Simulation summary

crystal, symmetry, system, theory, remark, result
ZrAuGa, Pnma, "Si substituting for Ga, 1 in 8", MACE-MPA-0+D3(BJ) (machine-learned potential), -, substitution energy -0.5 eV
Sc₈CAs₃S₃, "R3̄m, no. 166", "substitutional Ge on the As site, 1 in every 6 substituted", hybrid DFT (HSE06), -, density of states within about 0.4 eV of the Fermi level 0.416 states/eV per atom
ScAgSe2, P-421m, -, hybrid DFT (HSE06), -, calculated band gap 1.4 eV
SrMg₃ZnO₅, "Cm, no. 8", -, DFT (LDA), doubtful: it includes the strain energy of another functional's geometry, formation energy -2.8 eV/atom